Computed values

formula	space group	case	method	remark	isotropic ²⁷Al HFCC [MHz]	²⁷Al anisotropic hyperfine constant b (A∥ = a + 2b) [MHz]
AlN	-	complex of a Ca atom occupying an Al lattice site and a Ca atom occupying an Al lattice site, charge 0, spin 1, about C1 symmetry, nucleus: Al with 4 N at 1.84 to 1.89 Å, 1.84 Å from the atom with the most spin, mean of 2 alike	DD-PBE0 on HSE06 geometries	the isotropic part lacks core polarization	-14.3	0.52
α-Al2O3	#167	complex of interstitial O and an Y atom occupying an Al lattice site, charge +1, spin 1/2, about C1 symmetry, nucleus: Al with 6 O at 1.79 to 2.09 Å, 2.71 Å from the atom with the most spin	PBEsol on HSE06 geometries	the isotropic part lacks core polarization	1.99	1.20